We ran r2SCAN+U with the gap of HSE06, with independent particles on Ni2V4O9 in P1 and found that its film's extinction coefficient k at 365 nm is 0.21 and its film's refractive index n at 365 nm is 2.26.
We ran r2SCAN, with independent particles on Mn₃Pd₅ in Cmmm, No. 65 and found that its film's extinction coefficient k at 365 nm is 2.99 and its film's refractive index n at 365 nm is 2.05.
We ran r2SCAN, with independent particles on V₆AlSn in Pm3̄, No. 200 and found that its film's extinction coefficient k at 365 nm is 3.14 and its film's refractive index n at 365 nm is 2.45.
When BiSc₃Te₂ in Immm, No. 71 is calculated with r2SCAN+rVV10, with independent particles, the film's extinction coefficient k at 365 nm is 1.69 and the film's refractive index n at 365 nm is 2.72.
When Y₂MgPd₃ in P3̄m1, No. 164 is calculated with r2SCAN, with independent particles, the film's extinction coefficient k at 365 nm is 1.57 and the film's refractive index n at 365 nm is 2.05.
We ran r2SCAN, with independent particles on BaMg₅Ga₃ in Cmcm, No. 63 and found that its film's extinction coefficient k at 365 nm is 3.19 and its film's refractive index n at 365 nm is 1.51.
When Th₂Tl₃ in P4/m, No. 83 is calculated with r2SCAN, with independent particles, the film's extinction coefficient k at 365 nm is 2.53 and the film's refractive index n at 365 nm is 1.99.
We ran r2SCAN with the gap of HSE06, with independent particles on rutile-type vanadium(II) fluoride and found that its film's extinction coefficient k at 365 nm is 0.00 and its film's refractive index n at 365 nm is 1.64.
When tetragonal diiron boride in I4/mcm, No. 140 is calculated with r2SCAN, with independent particles, the film's extinction coefficient k at 365 nm is 3.03 and the film's refractive index n at 365 nm is 2.39.
When Mn₂Pt₅Ge in Pbam, No. 55 is calculated with r2SCAN, with independent particles, the film's extinction coefficient k at 365 nm is 2.73 and the film's refractive index n at 365 nm is 2.54.
We ran r2SCAN, with independent particles on RuO₃ (ruthenium trioxide) in P6₃22, No. 182 and found that its film's extinction coefficient k at 365 nm is 2.49 and its film's refractive index n at 365 nm is 1.14.
When rock-salt nickel oxide is calculated with r2SCAN+U with the gap of HSE06, with independent particles, the film's extinction coefficient k at 365 nm is 0.00 and the film's refractive index n at 365 nm is 2.40.
We ran r2SCAN, with independent particles on CaPr₂In₃ in P4/mmm, No. 123 and found that its film's extinction coefficient k at 365 nm is 2.87 and its film's refractive index n at 365 nm is 1.55.
When Pd2GaTe in Pmmn is calculated with r2SCAN+rVV10, with independent particles, the film's extinction coefficient k at 365 nm is 2.33 and the film's refractive index n at 365 nm is 2.11.
When CoSn in P6/mmm is calculated with r2SCAN, with independent particles, the film's extinction coefficient k at 365 nm is 2.16 and the film's refractive index n at 365 nm is 3.21.
When Zr₂SnN in P6₃/mmc, No. 194 is calculated with r2SCAN, with independent particles, the film's extinction coefficient k at 365 nm is 2.56 and the film's refractive index n at 365 nm is 2.13.
When Li4Sn3V5O16 in P1 is calculated with r2SCAN with the gap of HSE06, with independent particles, the film's extinction coefficient k at 365 nm is 0.06 and the film's refractive index n at 365 nm is 2.02.
When Sc₄SbTe₃ in P6₃/mmc, No. 194 is calculated with r2SCAN, with independent particles, the film's extinction coefficient k at 365 nm is 1.48 and the film's refractive index n at 365 nm is 2.81.
We ran r2SCAN+U with the gap of HSE06, with independent particles on Cd₂Mn₃O₈ in C2/m, No. 12 and found that its film's extinction coefficient k at 365 nm is 0.10 and its film's refractive index n at 365 nm is 2.89.
When Hf2CuSi4 in Cmcm is calculated with r2SCAN, with independent particles, the film's extinction coefficient k at 365 nm is 2.72 and the film's refractive index n at 365 nm is 3.02.
When YHf3N4 in C2/m is calculated with r2SCAN, with independent particles, the film's extinction coefficient k at 365 nm is 0.52 and the film's refractive index n at 365 nm is 1.48.
We ran r2SCAN, with independent particles on Dy2Y2Ir3 in I213 and found that its film's extinction coefficient k at 365 nm is 3.30 and its film's refractive index n at 365 nm is 2.31.
We ran r2SCAN, with independent particles on LuMn₆Ge₆ in P6/mmm, No. 191 and found that its film's extinction coefficient k at 365 nm is 2.52 and its film's refractive index n at 365 nm is 3.05.
We ran r2SCAN, with independent particles on Ta₂Se₃ in P2₁/m, No. 11 and found that its film's extinction coefficient k at 365 nm is 1.64 and its film's refractive index n at 365 nm is 3.07.
We ran r2SCAN, with independent particles on Ca₂Pd₆As₃ in P6̄2m, No. 189 and found that its film's extinction coefficient k at 365 nm is 2.36 and its film's refractive index n at 365 nm is 1.54.
When HfTi₂N in C2/m, No. 12 is calculated with r2SCAN, with independent particles, the film's extinction coefficient k at 365 nm is 2.36 and the film's refractive index n at 365 nm is 2.36.
We ran r2SCAN+rVV10, with independent particles on TlLa₄Te₃ in I4/mmm, No. 139 and found that its film's extinction coefficient k at 365 nm is 1.13 and its film's refractive index n at 365 nm is 2.63.
When ZnGaPS in R3m, No. 160 is calculated with r2SCAN with the gap of HSE06, with independent particles, the film's extinction coefficient k at 365 nm is 0.19 and the film's refractive index n at 365 nm is 3.34.
We ran r2SCAN with the gap of HSE06, with independent particles on Na4Sr2SiAs4 in Cc and found that its film's extinction coefficient k at 365 nm is 1.38 and its film's refractive index n at 365 nm is 3.26.
We ran r2SCAN, with independent particles on TaMoSe₄ in P6̄m2, No. 187 and found that its film's extinction coefficient k at 365 nm is 1.40 and its film's refractive index n at 365 nm is 3.25.
When NdFe2Ge2 in I4/mmm is calculated with r2SCAN, with independent particles, the film's extinction coefficient k at 365 nm is 2.00 and the film's refractive index n at 365 nm is 2.71.
When Sc5Se5S in C2/m is calculated with r2SCAN, with independent particles, the film's extinction coefficient k at 365 nm is 1.19 and the film's refractive index n at 365 nm is 2.78.